DFT results

When MnHg₄Se₂Te₃ (space group Imm2, no. 44) is calculated with r2SCAN (remark: not the ground state), the E_f is -0.29 eV atom⁻¹.
When Na2ThBr5Cl (space group Cm) is calculated with r²SCAN+D3(BJ)-ATM, the ε_s is 5.0.